First-principles data

[DFT-PBEsol] Cs2KRbMg2Cd2Sb4 (Fmm2, no. 42), +2.4% uniaxial deformation along [100]: total energy per atom referenced to zero strain = 2.564 meV atom⁻¹, tension-positive uniaxial stress = 0.986 GPa
[PET-OMat-S (machine-learned potential)] Cd4Hf3SnO12 (P-1, no. 2), +3% uniaxial deformation along [001]: total energy per atom referenced to zero strain = 7.785 meV atom⁻¹, tension-positive uniaxial stress = 6.389 GPa